Calculations on the (001) surface of MgFeF4 in C2/c (3.6 Å film) with BEEF-vdW yield an E_vac − E_VBM of 5.82 eV.
Calculations on SnGe5Se3TeS2 in Cm, #8 with DFT (PBEsol) yield a D_calc of 5.607 g/cm^3, a mean NN distance of 2.621 angstrom, a unit cell dimension a of 13.49 angstrom, a lattice parameter b of 3.958 angstrom, a lattice parameter c of 11.39 angstrom and an angle between the a and c axes of the conventional cell of 117.6 °.